DFT results

Calculations on polar orthorhombic (Pca2_1) ZrO2, Gd on 6.25% of cation sites, Sc on 6.25% of cation sites, compensating O vacancies on 3.12% of O sites (at zero stress, single quasirandom Zr28Gd2Sc2O62 supercell without domain walls, tensor axes: 1 long axis, 3 along P (P = 0 in fluorite)) with LDA (remark: not checked against measurements; a more distorted form of the stress-free polar phase is lower) yield a piezoelectric coefficient e33 of -1.25 C m⁻², a piezoelectric coefficient e31 of 0.83 C m⁻², a piezoelectric coefficient e32 of -1.54 C m⁻², a piezoelectric coefficient e15 of 0.14 C m⁻² and a piezoelectric coefficient e24 of 0.92 C m⁻².

With rev-vdW-DF2, we obtain for C at a subsurface interstitial site of Si-terminated CoSi2(111) (2.0 × 10¹⁴ C atoms/cm², most stable position down to a depth of 2.58 Å) (remark: this method missed its lab check on pure metals; the thin clean slab is slightly more stable with its upper planes slid) a C incorporation energy referenced to gaseous CH4 minus 2 H2 (negative means exothermic) of 2.93 eV and an energy with respect to surface-adsorbed C of -0.31 eV.

With r2SCAN+rVV10, we obtain for the band of the bend of OH bonded to Hf and Si (the lower in wavenumber of 2 such; one mode per cell) at the reacting site before the step Hf-O-H* + SiCl4 → Hf-O-SiCl3* + HCl (earlier: HfCl4 binds at O-H and loses Cl as HCl, then H2O replaces the grafted group's Cl with OH, releasing HCl (three times)) on Q³ α-cristobalite SiO2(101) surface (4.9 SiOH nm⁻²) (1.6 nm² per periodic cell) (remark: such values missed their lab check in r2SCAN+rVV10; less sure, as it couples to atoms that were held) a harm. freq. of 521 cm-1.

Calculations on an In atom (bonded to 6 O at 2.10 to 2.41 Å) in In-Ga-Zn oxide (amorphous, 4:2:3 metal atomic ratio) (quenched, defect-free, sample ID 1) with r2SCAN with semicore states (remark: such values missed their lab check, which had only other elements; a learned potential made the glass) yield a ¹¹⁵In NMR quadrupolar coupling parameter C_Q of -253 MHz.

With r2SCAN ΔSCF on r2SCAN+rVV10 geometries, we obtain for a C atom (bonded to 3 H and C; one of 2 alike) of intact adsorbed ZnEt2 on clean (111) surface of aluminum (surface concentration Γ = 0.91 nm⁻²) (remark: its lab check passed, but had no case like this; at best metastable, as a reacted form is lower) a C 1s BE (vs. EF, one-point calibration to experiment) of 284.50 eV.

Calculations on the reaction SiClF2* → SiClF* + F* on Si/Ti-terminated C54-TiSi2(131) (axes a < b < c) with RPBE//rev-vdW-DF2 (remark: not checked against measurements) yield a reaction energy E_rxn, non-interacting separate adsorbates of -0.52 eV.

Calculations on Sr4Ti3O10 in the Ruddlesden-Popper structure with 1 substitutional Hf on the Ti sublattice per 2-formula-unit cell (C2/m, fully optimized at zero pressure, axes referred to the Ruddlesden-Popper aristotype, a ≤ b) with r2SCAN+rVV10 (remark: not checked against measurements) yield a unit cell parameter a of 3.911 angstrom, a cell length b of 3.911 angstrom, a cell parameter along the c axis of 28.376 angstrom, a volume per formula unit of 217.07 Å3 and an average bond angle at the anions bridging octahedra of 173.3 degrees.

Calculations on an H atom (neighbours Zn at 1.73 Å (which has 4 O), Zn at 1.76 Å (4 O), In at 2.35 Å (5 O); nearest O at 2.26 and 2.33 Å) with the most spin in its sphere at interstitial H (charge 0; as H on metal; nearest metals Zn at 1.7 Å, Zn at 1.8 Å, In at 2.4 Å, Zn at 2.5 Å and In at 3.2 Å) in amorphous InGaZnO4 (a-InGaZnO4) with HSE06 on r2SCAN geometries (remark: a learned potential made the glass; this form is never the stable one in HSE06) yield an isotropic ¹H HFCC of 822 MHz, a principal hyperfine parameter Aii of ¹H (smallest in magnitude) of 819 MHz, a ¹H HFCC (intermediate-magnitude principal component) of 823 MHz and a principal ¹H hyperfine coupling constant of greatest magnitude of 824 MHz.

With B2GP-PLYP-D3(BJ)//ωB97X-D3(BJ), we obtain for the gas-phase dissociation Ru(allyl)Cl(CO)3 → Ru(allyl)(CO)3 + Cl (remark: not checked against measurements) a bond dissociation energy at 0 K of 3.47 eV.

Calculations on a gallium-on-arsenic antisite in ZB GaAs (charge -1, spin 1/2, about C3v symmetry, nucleus: Ga with 4 As at 2.46 Å, 6.23 Å from the atom with the most spin, mean of 3 alike) with HSE06 (remark: the isotropic part lacks core polarization) yield a ⁶⁹Ga A-tensor eigenvalue of least magnitude of 31.6 MHz, a gallium-69 hyperfine parameter along the principal axis of second-strongest coupling of 32.3 MHz and a largest-magnitude principal value of the ⁶⁹Ga hyperfine tensor of 49.7 MHz.

With PBEsol + Boltzmann transport with a constant relaxation time, we obtain for Hf5Rh2In4 in Pbam, No. 55 (r2SCAN-relaxed structure, c < a < b) (remark: the same calculation in r2SCAN missed its lab check on Hall coefficients for a constant mean free path; the mean Hall coefficient's sign depends on the scattering that is assumed; may not be converged; so anisotropic that a polycrystal's value can lie far from the mean) a low-field Hall coefficient R0 for H ∥ a at T = 295 K of -4.92 ×10⁻¹⁰ m³/C, an initial slope dρ_H/dB of the ordinary Hall resistivity for B ∥ b at 295 K (negative if electron-like) of -2.48 ×10⁻¹⁰ m³/C, a low-field ordinary RH (295 K, H ∥ c) of -3.96 ×10⁻¹⁰ m³/C and an ordinary RH at 295 K (low-field limit, directional average, negative if electron-like) of -3.78 ×10⁻¹⁰ m³/C.

With r2SCAN+rVV10, we obtain for a substrate-free ZrO2 film 4 cation layers thick, cut parallel to the (001) plane of the tetragonal P42/nmc crystal (orientation given for a 3.6 × 3.6 × 5.2 Å bulk cell, uncapped film at its equilibrium in-plane lattice constants, areas referred to the as-cut film) (remark: not checked against measurements) an energy of the uncleaved crystal above the bulk monoclinic phase (space group P21/c) of 60.9 meV per cation.

With r2SCAN ΔSCF on r2SCAN+rVV10 geometries, we obtain for an F atom (bonded to Mo; F-Mo 1.84 Å) of intact adsorbed MoF6 on clean m-HfO2(-111) (surface concentration Γ = 0.76 nm⁻²) (remark: not checked against measurements; at best metastable, as a reacted form is lower) a ΔBE_initial(F 1s) vs. F bonded to Mo in MoF6(g) of -1.12 eV.

Calculations on a hydrogen interstitial defect next to yttrium replacing aluminum in alpha-Al2O3 (charge -1, C3 symmetry, local vibrational mode: the 2nd highest of 2, a bend or wag of H across its bonds to Al and Y, 2-fold degenerate) with HSE06 at r2SCAN's lattice yield a harm. freq. of 1193 cm-1.

With r²SCAN, we obtain for Ag segregant at the Al-terminated Cu(111)/α-Al2O3(0001) coincidence interface (solute on an Cu site 1.4 Å from the interface, one per 0.72 nm², 13:4 cell match, 13.9° rotation, Al2O3 strain -4.2% and -4.2%) (remark: not checked against measurements; an idealized interface, with no sites tried inside the Al2O3; the cell's two interfaces act on each other across the thin layer) a segregation energy relative to a substitutional site in bulk Cu (negative = favorable segregation) of -0.43 eV.

With r2SCAN+rVV10, we obtain for polar orthorhombic (Pca21) Hf0.5Zr0.5O2 with Y on 6.25% of the cation sites, Sc on 6.25% of the cation sites and compensating vacancies on 3.12% of the O sites (stress-free, one quasi-random Hf14Zr14Y2Sc2O62 cell, single domain, axis 1 the long one and 3 along the polarization as counted from fluorite) (remark: the polar phase is strongly distorted; functionals disagree widely) a clamped-ion term e33^(0) of 0.41 C m⁻² and an internal-strain part of the piezoelectric stress constant e33 of 0.54 C m⁻².